Calculated properties

r2SCAN gives cleavage along the (111) plane of IrAl (space group Pm-3m) (remark: this method missed its lab check; r2SCAN probably overstates the clean faces' magnetism; leaves out plastic flow and lattice trapping) an ideal brittle (Griffith) fracture toughness under mode I loading of 1.33 MPa m^0.5.
r2SCAN predicts that cleavage on the (0001) plane of BeO (space group P63mc) (wurtzite structure) (remark: this method missed its lab check; may depend on the slab's thickness; leaves out plastic flow and lattice trapping) has an ideal brittle (Griffith) fracture toughness under mode I loading of 1.37 MPa m^0.5.